First-principles data

Calculations on gaseous CHF2CHF (name: 1,2,2-trifluoroethyl radical) with ωB97M-V without VV10//ωB97X-D3(BJ) yield a dipole moment of 1.08 D.
With scalar-relativistic r2SCAN, we obtain for the isolated neutral Fe–Ge diatomic system (lowest-lying state found, taken as positive with the positive pole at Ge) a dipole moment (0.6 Å apart) of 0.22 D, a dipole moment (0.7 Å apart) of 0.76 D, a dipole moment (0.8 Å apart) of 0.11 D, a dipole moment (0.9 Å apart) of 0.34 D, a dipole moment (1 Å apart) of -0.46 D and a dipole moment (1.1 Å apart) of -0.01 D.
Calculations on gaseous IrH(PF3)2 (name: hydridobis(trifluorophosphine)iridium) with ωB97M-V without VV10//ωB97X-D3(BJ) yield a dipole moment of 1.64 D.
With ωB97M-V without VV10//ωB97X-D3(BJ), we obtain for gaseous HfEtCl2 (name: dichloro(ethyl)hafnium) a dipole moment of 1.51 D.
Calculations on gaseous Ge(OH)3 with PBE0-D3(BJ) yield a dipole moment of 1.75 D, a HOMO energy of -6.62 eV, a computed HOMO-LUMO gap of 3.34 eV, a zero-point energy of 104.8 kJ/mol, a standard entropy at 298 K of 341 J/(mol K) and a harmonic wavenumber of the strongest infrared band of 689 cm-1.
Calculations on gaseous CBrI (name: bromoiodomethylene) with ωB97M-V without VV10//ωB97X-D3(BJ) yield a dipole moment of 1.24 D.
With ωB97M-V without VV10//ωB97X-D3(BJ), we obtain for gaseous B(SiH3) (name: (silyl)boron) (remark: a structure keeps a stray imaginary mode) a dipole moment of 1.49 D.
Calculations on the isolated neutral In–Hf diatomic system (lowest-lying state found, taken as positive with the positive pole at Hf) with scalar-relativistic r2SCAN yield a dipole moment (0.4 Å apart) of 1.26 D, a dipole moment (0.45 Å apart) of 0.71 D, a dipole moment (0.5 Å apart) of 2.30 D, a dipole moment (0.6 Å apart) of 4.83 D, a dipole moment (0.7 Å apart) of 4.64 D and a dipole moment (0.8 Å apart) of 3.85 D.